{"compound": "K2GeF6", "space_group": "P63mc", "method": "DFT-r2SCAN", "remark": "signs depend on the cell's orientation", "second-harmonic generation coefficient d31 [pm/V]": 0.07, "second-harmonic generation coefficient d33 [pm/V]": 0.02}